Calculations on an ordered monolayer of the phosphonic acid C6H2F5O3P (R-PO(OH)2 → RPO3H* + ½ H2, R = pentafluorophenyl) on bare Cu(100) (3.94 molecules per nm², 2 per cell) with r2SCAN+rVV10 on rev-vdW-DF2 geometries (remark: not checked against measurements) yield a reaction energy per molecule (from the uncoated surface and the gas, negative if favourable) of -2.47 eV and a work function of the uncoated surface of 4.69 eV.
Calculations on Co(acac)3 adsorbed on Si-terminated CoSi2(111) precovered with 2.0 N(CH3)2 per nm² (1.49 nm² cell, acac: acetylacetonate) with r2SCAN+rVV10//rev-vdW-DF2 (remark: the same calculation in rev-vdW-DF2 missed its lab check on clean surfaces; it binds differently on the clean surface) yield a change in adsorption energy from the clean surface (positive if weaker) of 0.23 eV.